Calculated properties

β-Ga2O3, Ca–Ge defect pair (Ca(Ga)–Ge(Ga)), +1 charge state, spin-1/2, at Ga sites with 4 and 6 O neighbors at average distances of 1.84 and 2.00 Å respectively, near-C1 symmetry
functional: r²SCAN on HSE06 geometries
spin population summed over all Ca atoms: 0.00 electrons
spin population summed over all Ga atoms: -0.02 electrons
spin population summed over all Ge atoms: 0.00 electrons
spin population summed over all O atoms: 1.02 electrons